Simulation summary

Within the study of adsorption in the RPA (on RPBE's orbitals and r2SCAN's structures), Mg4HfS6(110) (space group C2/m) (sites: 1) is found to have a H2O adsorption energy (RPA) of -0.98 eV.